orthorhombic La3MgIn (Cmcm)
functional: r2SCAN
closest La–Mg contact distance: 3.41 Å
closest La–In contact distance: 3.42 Å

tetragonal BaRhSi (P4/nmm)
functional: r²SCAN+rVV10
closest Rh–Si contact distance: 2.37 Å
closest Ba–Si contact distance: 3.36 Å

monoclinic C10H16N6NiO6 (P2_1/c)
functional: r²SCAN+rVV10
closest O–H contact distance: 0.99 Å
closest N–H contact distance: 1.02 Å
closest C–H contact distance: 1.08 Å
closest C–N contact distance: 1.16 Å
closest O–N contact distance: 1.27 Å
closest C–O contact distance: 1.32 Å

rhombohedral Ti2InN (R-3m)
functional: r2SCAN
closest Ti–N contact distance: 2.09 Å
closest Ti–In contact distance: 2.98 Å

monoclinic rubidium copper trichloride (C2/c)
functional: r²SCAN+U
closest Cu–Cl contact distance: 2.28 Å
closest Rb–Cl contact distance: 3.35 Å

monoclinic Ba3Ag4In4 (C2/m)
functional: r2SCAN
closest Ag–In contact distance: 2.79 Å
closest Ba–Ag contact distance: 3.39 Å

Pa2U2Se7 (Imm2)
functional: r2SCAN
closest Pa–Se contact distance: 2.87 Å
closest U–Se contact distance: 2.87 Å

tetragonal RbNa2AsO4 (I-42m)
functional: r2SCAN
closest As–O contact distance: 1.70 Å
closest Na–O contact distance: 2.32 Å
closest Rb–O contact distance: 2.87 Å

cubic Cs2NaAmBr6 (Fm-3m)
functional: r²SCAN+rVV10
closest Am–Br contact distance: 2.83 Å
closest Na–Br contact distance: 2.83 Å
closest Cs–Br contact distance: 4.01 Å

triclinic C8H12O4 (P-1)
functional: r²SCAN+rVV10
closest H–O contact distance: 0.97 Å
closest C–H contact distance: 1.09 Å
closest C–O contact distance: 1.22 Å

orthorhombic Hf2Co5B4 (Fmmm)
functional: r2SCAN
closest Co–B contact distance: 1.93 Å
closest Hf–B contact distance: 2.68 Å

orthorhombic Zr2RhGe (Pmc2_1)
functional: r2SCAN
closest Rh–Ge contact distance: 2.66 Å
closest Zr–Rh contact distance: 2.72 Å